With a mean-field microkinetic model on RPBE//rev-vdW-DF2 (worse than guessing on published processes), we obtain for thermal Rh ALD on a Rh(211) surface with MeCpRh(CHD) as precursor and O2 as co-reactant (doses: 10 Pa for 2 s then 100 Pa for 10 s, with 5 s purges, chd: 1,3-cyclohexadiene) (remark: this model missed its lab check; every site acts as a step edge in the model; the precursor already loosens a ligand as it lands; the model has no sink for the precursor's carbon, so any that stays limits growth; crowding rests on a rough rule; saturation is unsure, as dense layers rebuild the surface; unlimited, CVD-like growth from an endless supply of gas) a net growth per cycle (GPC) of Rh at 300 °C of 0.96 atoms/nm².
With PBEsol on HSE06 geometries, we obtain for Y_Zr-Mg_Zr in monoclinic ZrO2 (charge 0, spin 1/2, about C1 symmetry, nucleus: O with 1 O at 1.32 Å, 1 Mg at 2.30 Å and 1 Zr at 2.32 Å, with the most spin) an isotropic hyperfine interaction with the oxygen-17 nucleus of -17.6 MHz, a ¹⁷O dipolar hyperfine coupling T (A∥ = a_iso + 2T) of -66.1 MHz and a spin-up minus spin-down electron count in the atom's Voronoi cell of 0.384 electrons.